{"formula": "CuAu-ordered GaAlAs2", "case": "-2.4% uniaxial strain along [001]", "xc": "DFT (PBEsol)", "G_VRH [GPa]": 41.13, "Young's modulus (Voigt–Reuss–Hill average) [GPa]": 103.9, "C11 [GPa]": 134.2, "C12 [GPa]": 30.62, "C13 [GPa]": 56.23}
{"formula": "ScAlN2", "sg": "R-3m", "case": "-1.6% biaxial strain in the (0001) plane", "xc": "DFT (PBEsol)", "G_VRH [GPa]": 179.2, "Young's modulus (Voigt–Reuss–Hill average) [GPa]": 437.0, "C11 [GPa]": 527.0, "C12 [GPa]": 148.4, "C13 [GPa]": 106.8}
{"formula": "PtAl4", "sg": "I4/mmm", "xc": "PET-OMAD-S (machine-learned potential)", "G_VRH [GPa]": 41.27, "Young's modulus (Voigt–Reuss–Hill average) [GPa]": 108.9, "C11 [GPa]": 143.8, "C12 [GPa]": 79.30, "C13 [GPa]": 70.86, "C33 [GPa]": 179.0}
{"formula": "zinc-blende beryllium sulfide", "xc": "DFT (PBE)", "G_VRH [GPa]": 66.29, "Young's modulus (Voigt–Reuss–Hill average) [GPa]": 160.6, "C11 [GPa]": 156.9, "C12 [GPa]": 60.67, "C44 [GPa]": 82.16}
{"formula": "Nb2CAs MAX phase", "sg": "P63/mmc", "xc": "PET-OMAD-S (machine-learned potential)", "G_VRH [GPa]": 117.3, "Young's modulus (Voigt–Reuss–Hill average) [GPa]": 295.5, "C11 [GPa]": 319.5, "C12 [GPa]": 108.0, "C13 [GPa]": 165.9, "C33 [GPa]": 346.0}
{"formula": "LiZnN", "sg": "F-43m", "xc": "DFT (PBEsol)", "G_VRH [GPa]": 93.75, "Young's modulus (Voigt–Reuss–Hill average) [GPa]": 225.8, "C11 [GPa]": 292.9, "C12 [GPa]": 44.47, "C44 [GPa]": 77.55}
{"formula": "CaAl2Ga2", "sg": "P-3m1", "xc": "PET-OMAD-S (machine-learned potential)", "G_VRH [GPa]": 16.93, "Young's modulus (Voigt–Reuss–Hill average) [GPa]": 45.39, "C11 [GPa]": 76.90, "C12 [GPa]": 39.90, "C13 [GPa]": 35.24, "C33 [GPa]": 57.79}
{"formula": "Na", "sg": "Im-3m", "case": "at 6 GPa", "xc": "PET-OMAD-S (machine-learned potential)", "G_VRH [GPa]": 5.67, "Young's modulus (Voigt–Reuss–Hill average) [GPa]": 15.83, "C11 [GPa]": 28.07, "C12 [GPa]": 23.61, "C44 [GPa]": 10.40, "Poisson's ratio from the Hill-averaged bulk and shear moduli": 0.395, "expt.": "Na (Im-3m) at ambient pressure: shear modulus 2.53 GPa, C11 7 GPa (single crystal, 300 K), C12 6.1 GPa (single crystal, 300 K), Poisson's ratio 0.315; Na (bcc, Im-3m) at ambient pressure: Young's modulus 6.8 GPa (298 K); Na (cubic, Im-3m) at ambient pressure: C44 4.19 GPa (single crystal, 299 K)"}
{"formula": "β-lithium nitride", "case": "-3% uniaxial strain along [1-100]", "xc": "DFT (PBEsol)", "G_VRH [GPa]": 50.76, "Young's modulus (Voigt–Reuss–Hill average) [GPa]": 123.7, "strain energy [meV/atom]": 3.180, "uniaxial stress (tension positive) [GPa]": -4.262, "Poisson's ratio from the Hill-averaged bulk and shear moduli": 0.218}
{"formula": "Mg2NiAgSb2", "sg": "P-4m2", "xc": "PET-OMAD-S (machine-learned potential)", "G_VRH [GPa]": 35.05, "Young's modulus (Voigt–Reuss–Hill average) [GPa]": 90.44, "ω_max(Γ) of the simulation cell [cm⁻¹]": 243.6, "Poisson's ratio from the Hill-averaged bulk and shear moduli": 0.290, "speed of sound (longitudinal, polycrystalline) [km s⁻¹]": 4.348, "S-wave velocity of the polycrystalline material [km s⁻¹]": 2.364}
{"formula": "rock-salt CsBr", "sg": "Fm-3m", "xc": "DFT (PBE)", "G_VRH [GPa]": 5.12, "Young's modulus (Voigt–Reuss–Hill average) [GPa]": 13.18, "C11 [GPa]": 23.37, "C12 [GPa]": 3.77, "C44 [GPa]": 3.21, "ω_max(Γ) of the simulation cell [cm⁻¹]": 68.63, "expt.": "CsBr (Pm-3m): shear modulus 8.9 GPa (298 K, Hill average of single-crystal elastic constants, ultrasonic), Young's modulus 22.2 GPa (polycrystal, 300 K, Hill average computed from single-crystal elastic constants)"}
{"formula": "YRu2P2", "sg": "I4/mmm", "xc": "PET-OMAD-S (machine-learned potential)", "G_VRH [GPa]": 102.2, "Young's modulus (Voigt–Reuss–Hill average) [GPa]": 254.4, "C11 [GPa]": 301.5, "C12 [GPa]": 131.9, "C13 [GPa]": 95.12, "C33 [GPa]": 256.0}
{"formula": "In3STe2", "sg": "P-3m1", "xc": "PET-OMAD-S (machine-learned potential)", "G_VRH [GPa]": 17.13, "Young's modulus (Voigt–Reuss–Hill average) [GPa]": 46.15, "C11 [GPa]": 73.37, "C12 [GPa]": 40.98, "C13 [GPa]": 39.84, "C33 [GPa]": 65.61}
{"formula": "Ga3P2Sb", "sg": "P3m1", "xc": "DFT (PBEsol)", "G_VRH [GPa]": 40.39, "Young's modulus (Voigt–Reuss–Hill average) [GPa]": 101.4, "C11 [GPa]": 126.3, "C12 [GPa]": 42.93, "C13 [GPa]": 34.16, "C33 [GPa]": 145.9}
{"formula": "zinc-blende aluminum arsenide", "sg": "F-43m", "case": "at 2 GPa", "xc": "DFT (PBEsol)", "G_VRH [GPa]": 40.21, "Young's modulus (Voigt–Reuss–Hill average) [GPa]": 103.4, "C11 [GPa]": 115.5, "C12 [GPa]": 62.84, "C44 [GPa]": 53.39, "expt.": "AlAs (F-43m) at ambient pressure: shear modulus 44 GPa, Young's modulus 116 GPa, C44 59 GPa; AlAs (zinc blende, F-43m) at ambient pressure: C11 119.3 GPa (300 K), C12 57.2 GPa (300 K)"}
{"formula": "CsCl-type ZrOs", "xc": "PET-OMAD-S (machine-learned potential)", "G_VRH [GPa]": 93.59, "Young's modulus (Voigt–Reuss–Hill average) [GPa]": 243.8, "C11 [GPa]": 348.7, "C12 [GPa]": 134.1, "C44 [GPa]": 85.44, "Poisson's ratio from the Hill-averaged bulk and shear moduli": 0.302}